| crystal | space group | system | method | remark | result |
|---|---|---|---|---|---|
| layered hexagonal (held flat) AlN with Zn on 8.33% of the cation sites and Zr on 8.33% of the cation sites | - | clamped to the wurtzite phase's (0001) plane at +1% biaxial strain, one quasi-random Al40Zn4Zr4N48 cell | DFT (PBEsol) | not checked against measurements | unit-cell dimension a 3.203 angstrom; lattice constant c 4.479 angstrom |
| bixbyite indium oxide | No. 206 | interstitial Na atom (Na_{i}), charge state +1, free-carrier scattering neglected, defect concentration 1 × 10²⁰ cm⁻³ | PBEsol (partly with r2SCAN force constants) + T-matrix and Boltzmann transport | the same calculation in r2SCAN missed its lab check on dopants that give free carriers; the defect's scattering is probably a little low | phonon thermal conductivity at 300 K including only the defect's force-constant perturbation and not its mass 11.7 W/(m K) |
| gaseous AlH(OSiMe3) | - | name: hydrido(trimethylsiloxo)aluminium | binary-encounter-Bethe (BEB) theory on G0W0 levels//ωB97X-D3(BJ) | not checked against measurements | total electron-impact ionization cross section Q_ion(50 eV) 17.6 Å²; total electron-impact ionization cross section Q_ion(70 eV) 18.2 Å²; total electron-impact ionization cross section Q_ion(100 eV) 17.4 Å²; total electron-impact ionization cross section Q_ion(200 eV) 13.5 Å²; total electron-impact ionization cross section Q_ion(500 eV) 7.75 Å²; total electron-impact ionization cross section Q_ion(1000 eV) 4.65 Å² |
| 4H-silicon carbide | - | defect pair of C-site Cl and Si-site As (Cl_{C}–As_{Si}), 4H polytype, charge +2, on the Si site with 4 C at 1.89 to 1.90 Å and the C site with 4 Si at 1.89 Å, atom: As with 3 C at 1.91 to 1.92 Å and 2 Si at 2.47 Å, part of the defect | r2SCAN meta-GGA | - | ground-state Bader charge of As 0.66 e |
| aqueous conversion of [RuO(OH)4] (square pyramidal, singlet) to [RuO2(OH)2(H2O)] (trigonal bipyramidal, triplet) | - | atom balance closed with H2O(liq) | ωB97M-V/SMD//B3LYP-D4 with 12 explicit outer waters and a learned potential's vibrations | not checked against measurements; unsure by about 10 kJ/mol; a structure keeps a stray imaginary mode | standard Gibbs free energy change at 25 °C 9.0 kJ mol⁻¹ |
| aluminum nitride | - | defect pair of Al-site Be and Al-site B (Be_{Al}–B_{Al}), charge 0, spin 1/2, about C1 symmetry, nucleus: Al with 4 N at 1.87 to 1.95 Å, 1.95 Å from the atom with the most spin | PBEsol on HSE06 geometries | the isotropic part lacks core polarization | ²⁷Al Fermi contact coupling A_iso -22.2 MHz; b(²⁷Al) = (A_∥ − A_iso)/2 0.67 MHz |
| SiF3(PH2) + H2O reaction yielding SiF3(OH) + PH3 in water | - | in pure water, 1 M undissociated molecules, continuum solvation only | ωB97M-V/C-PCM//B3LYP-D4 | checked against only a few measurements | reaction free energy at 25 °C -97.1 kJ mol⁻¹ |
| Si(111) with a full monolayer of Cl, one bound to each top Si atom | - | surface Si atom (bonded to 3 Si, and to Cl of the adsorbate; 2.7 Å below the adsorbate-free surface's top heavy atom) beside reacted ClF3 (split into Cl (on Si), 2 × F (on Si) and Cl2FSi (with Cl2Si from the slab, with no bond to the surface)), coverage 0.87 × 10¹⁴ cm⁻² | r2SCAN+rVV10 | other products may be lower | shortest Si-Si bond distance 2.33 angstrom; longest Si–Si bond length 2.41 angstrom; substrate–adsorbate bond distance d(Si–Cl) 2.11 angstrom |
| bare α-quartz SiO2(0001) reconstructed with surface Si-O-Si bridges | - | band of the antisymmetric C-H stretch of CH3 bonded to N (the higher in wavenumber of 2 such; one mode per cell) at the reacting site after the step SiMe3(NMe2) → SiMe3* + NMe2*, cell covering 1.4 square nanometres | r2SCAN+rVV10 | not checked against measurements; the product may have lower forms | surface-normal component of the infrared intensity per cell 0.8 km/mol |
| monoclinic HfO2 | P21/c | Sn on Hf's site next to interstitial Li, net spin 1 μB at charge 0 and 0 μB at charge -1, in a metastable form at charge 0 | r2SCAN meta-GGA | one charge is never the lowest (negative U); the host also self-traps holes; such energies were too low in their lab check | vertical photoluminescence energy for hole capture at charge -1 2.21 eV; vertical absorption energy for exciting a valence band electron to the defect at charge 0 4.33 eV |
| the reaction Rh(acac)3* → Rh(acac)2* + acac* on Rh(111) precovered with 11.4 Al per nm² | - | 1.57 nm² cell, acac: acetylacetonate | RPBE//rev-vdW-DF2 | the surface itself rearranges; the layer has a lower arrangement that the search missed; the barrier may be far too high, as the path may not begin at the reactant's lowest pose; the search may have missed a lower arrangement of the layer; the path may rise further; only an estimate, as no saddle converged; further bonds break past the saddle | activation barrier relative to the adsorbed reactant 1.00 eV |
| bilayer of GaSe-type GaInS2 (S-Ga-In-S from the bottom) on ZrS2 in AbC CbbC stacking | - | stacking written from the bottom layer up, anion sites capitalized, lattice mismatch fully accommodated by strain | HSE06-D3(BJ) on r2SCAN+rVV10 geometries | not checked against measurements | potential step (top vacuum minus bottom vacuum) -345.7 mV |
| platinum dialuminide | No. 225 | Al-site Nb (Nb_{Al}), rich limits from the elemental reference phases or the onset of spontaneous vacancy formation, neglecting secondary compound phases | RPBE on r2SCAN geometries | not checked against measurements | solution energy of Nb under Pt-rich conditions, relative to bulk Nb 0.08 eV; solution energy of Nb under Al-rich conditions, relative to bulk Nb 1.40 eV |
| interstitial Ge in amorphous Ta3N5 | - | charge state q = +4, electron chemical potential at midgap, average over the cells' most stable sites | PBEsol on r2SCAN geometries | not checked against measurements; a learned potential made the glass | solution energy relative to bulk Ge -1.52 eV; solution energy relative to an isolated Ge atom -5.67 eV |
| amorphous In-Ga-Zn oxide (In:Ga:Zn = 1:3:2) | - | O atom (neighbours Ga at 1.82 Å (which has 4 O), Zn at 1.90 Å (4 O), In at 2.18 Å (5 O); 3.05 Å from the defect) at an O vacancy (charge 0; the missing O was bonded to 2 Ga and 1 Zn; nearest metals Ga at 1.7 Å, Ga at 1.7 Å, Zn at 2.8 Å, Ga at 3.2 Å and Ga at 3.3 Å) | LAK ΔSCF on r2SCAN geometries | not checked against measurements; a learned potential made the glass | XPS chemical shift ΔE_b of the O 1s level relative to its mean in the defect-free film -0.32 eV |
| •Si≡C_3 centre near the polar-face 4H-SiC/SiO2 interface | - | 0.8 Å into the 4H-SiC from interface 1, the Si face, (0001), of 4H-SiC against SiO2, total charge 0, reaction: Si-H → bare Si + H on a nearby anion | HISS + transition-state theory with a kT/h prefactor | one path at one site in one model; the same calculation in HSE06 missed its lab check | base-10 logarithm of the zero-point-corrected forward rate in s⁻¹ at 125 °C -27.8; base-10 logarithm of the zero-point-corrected forward rate in s⁻¹ at 400 °C -10.9 |